alpha-cobalt (10-10), t_film = 13.0 Å; PW91 (remark: doubtful: it includes the strain energy of another functional's geometry); specific surface energy 2.27 J/m^2; vs lab value: Co (β (HCP), P63/mmc): mean surface energy = 2.1 J/m²
AgPS3 (010) (C2/m), t_film = 13.5 Å; LAK (remark: doubtful: it includes the strain energy of another functional's geometry); specific surface energy 0.21 J/m^2
AuAgSn2 intermetallic (P-3m1), (10-10) slab, t_film = 14.9 Å; DFT (PBEsol) (remark: doubtful: it includes the strain energy of another functional's geometry); specific surface energy 0.76 J/m^2
bismuth yttrium oxide BiYO3 (P3m1), (11-20) slab, t_film = 7.5 Å; PET-MAD-S 1.6 (machine-learned potential); specific surface energy 0.64 J/m^2
zinc-blende CdTe (F-43m), (110) surface, 6.9 Å film; PET-OMat-S (machine-learned potential); specific surface energy 0.21 J/m^2
CuAl5 intermetallic (Cmmm), (100) slab, t_film = 5.9 Å; EAM (force field); specific surface energy 1.04 J/m^2
Mn2Fe3 intermetallic (Fmmm), (010) slab, t_film = 7.8 Å; PET-OMat-S (machine-learned potential); specific surface energy 2.41 J/m^2
MoSn2 (P6222), (0001) surface, 12.3 Å film; DFT (PBEsol); specific surface energy 1.25 J/m^2
tantalum niobium carbide TaNbC2 (R-3m), (11-20) slab, t_film = 4.7 Å; DFT (PBE) (remark: doubtful: it includes the strain energy of another functional's geometry); specific surface energy 3.34 J/m^2
indium gallium aluminum phosphide InGaAlP3 (Cm), (010) slab, t_film = 8.0 Å; PET-OMat-S+D3(BJ) (machine-learned potential); specific surface energy 0.97 J/m^2
ZrTiGe2Si2 (100) (C2), t_film = 8.7 Å; PET-MAD-S 1.6 (machine-learned potential); specific surface energy 1.40 J/m^2
niobium vanadium carbide Nb3VC2 (P3m1), (11-20) slab, t_film = 7.7 Å; PET-OMAD-S (machine-learned potential); specific surface energy 3.05 J/m^2
titanium dioxide(B), (100) slab, t_film = 11.7 Å; revPBE; specific surface energy 0.59 J/m^2; vs lab value: TiO2 (rutile, P42/mnm): mean surface energy = 2.2 J/m² (surface enthalpy)
wurtzite CdS (P63mc), (11-20) surface, 8.3 Å film; PBEsol+D3; specific surface energy 0.62 J/m^2
Si2CGe (P3m1), (11-20) surface, 5.1 Å film; PET-OMAD-S (machine-learned potential); specific surface energy 0.74 J/m^2
palladium nickel silicide PdNiSi (P-62m), (10-10) slab, t_film = 5.3 Å; DFT (PBE); specific surface energy 1.70 J/m^2
palladium nickel germanide PdNiGe2 (Pmn2_1), (100) slab, t_film = 3.5 Å; MACE-MPA-0 (machine-learned potential); specific surface energy 0.95 J/m^2
magnesium mercury telluride MgHg4Te5 (I-4m2), (100) slab, t_film = 6.9 Å; DFT (PBE) (remark: doubtful: it includes the strain energy of another functional's geometry); specific surface energy 0.22 J/m^2
rock-salt TiN (Fm-3m), (001) surface, 14.9 Å film; LDA (VWN) (remark: doubtful: it includes the strain energy of another functional's geometry); specific surface energy 1.83 J/m^2
lead tin selenide PbSnSe2 (R-3m), (11-20) slab, t_film = 8.5 Å; revTPSS (remark: doubtful: it includes the strain energy of another functional's geometry); specific surface energy 0.28 J/m^2
Al3BAs4 (11-20) (R3m), t_film = 5.8 Å; PET-OMAD-S (machine-learned potential); specific surface energy 0.61 J/m^2
magnesium metagermanate (MgGeO3) (C2/m), (100) slab, t_film = 10.7 Å; SevenNet-l3i5+D3(BJ) (machine-learned potential); specific surface energy 1.02 J/m^2
chalcopyrite zinc silicon phosphide (110) (I-42d), t_film = 9.5 Å; DFT (PBEsol); specific surface energy 0.96 J/m^2
tantalum niobium selenide TaNbSe8 (P422), (110) slab, t_film = 8.3 Å; DFT (PBEsol); specific surface energy 0.17 J/m^2